DFT results

## Ba2MnTeSe2 [Pnma], for T = 300 K
r2SCAN+rVV10 results
100 × F_cubic/F_harmonic at classical thermal displacements: 22
four-phonon share of heat-carrying phonon scattering in per cent: 7
percentage contribution of tunneling to thermal conductivity: 8

## Sr5Se4S [I4/mmm], at 300 K
r2SCAN+rVV10 results
100 × F_cubic/F_harmonic at classical thermal displacements: 17
four-phonon share of heat-carrying phonon scattering in per cent: 13
percentage contribution of tunneling to thermal conductivity: 3

## LiGeTaO5 [P21/c], for T = 300 K
DFT (r2SCAN) results
100 × F_cubic/F_harmonic at classical thermal displacements: 15
four-phonon share of heat-carrying phonon scattering in per cent: 7
percentage contribution of tunneling to thermal conductivity: 9

## matlockite-type bismuth oxide iodide, for T = 300 K
r2SCAN+rVV10 results
100 × F_cubic/F_harmonic at classical thermal displacements: 17
four-phonon share of heat-carrying phonon scattering in per cent: 15
percentage contribution of tunneling to thermal conductivity: 4

## Y3Au3Bi4 [I-43d], at 600 K
r2SCAN+rVV10 results
100 × F_cubic/F_harmonic at classical thermal displacements: 28
four-phonon share of heat-carrying phonon scattering in per cent: 10
percentage contribution of tunneling to thermal conductivity: 20

## Cu2ZnGeTe2S2 [Fmm2], for T = 300 K
DFT (r2SCAN) results
100 × F_cubic/F_harmonic at classical thermal displacements: 21
four-phonon share of heat-carrying phonon scattering in per cent: 13
percentage contribution of tunneling to thermal conductivity: 2

## Y2SnSe4 [C2/m], at 300 K
r2SCAN+rVV10 results
100 × F_cubic/F_harmonic at classical thermal displacements: 21
four-phonon share of heat-carrying phonon scattering in per cent: 13
percentage contribution of tunneling to thermal conductivity: 17

## AgPt2Se3 [P-3m1], for T = 300 K
DFT (r2SCAN) results
100 × F_cubic/F_harmonic at classical thermal displacements: 18
four-phonon share of heat-carrying phonon scattering in per cent: 18
percentage contribution of tunneling to thermal conductivity: 7

## GdMnGe2O7 [Cmme], for T = 300 K
r2SCAN+U results
100 × F_cubic/F_harmonic at classical thermal displacements: 14
four-phonon share of heat-carrying phonon scattering in per cent: 5
percentage contribution of tunneling to thermal conductivity: 5

## PbFCl-type NdSF, for T = 600 K
DFT (r2SCAN) results
100 × F_cubic/F_harmonic at classical thermal displacements: 21
four-phonon share of heat-carrying phonon scattering in per cent: 9
percentage contribution of tunneling to thermal conductivity: 8

## Ti2Cu [I4/mmm], at 600 K
DFT (r2SCAN) results
100 × F_cubic/F_harmonic at classical thermal displacements: 18
four-phonon share of heat-carrying phonon scattering in per cent: 19
percentage contribution of tunneling to thermal conductivity: 6

## CuNiF6 [R-3], for T = 300 K
r2SCAN+U results
100 × F_cubic/F_harmonic at classical thermal displacements: 19
four-phonon share of heat-carrying phonon scattering in per cent: 6
percentage contribution of tunneling to thermal conductivity: 4